At the HSE06 + transition-state theory with r2SCAN prefactors level, an O vacancy in amorphous InGaZnO4 of low density (5.53 g/cm³) (168-atom sample no. 4) (remark: a learned potential made the glass; not checked against measurements; corrected for the glass's own relaxation) shows a log10 of the defect's diffusivity in cm²/s (at 100 °C, Fermi level at the conduction band minimum, with trapping at charge 0) of -22.3, a log10 of the defect's diffusivity in cm²/s (at 200 °C, Fermi level at the conduction band minimum, with trapping at charge 0) of -17.5, a log10 of the defect's diffusivity in cm²/s (at 300 °C, Fermi level at the conduction band minimum, with trapping at charge 0) of -14.3 and a log10 of the defect's diffusivity in cm²/s (at 400 °C, Fermi level at the conduction band minimum, with trapping at charge 0) of -12.0.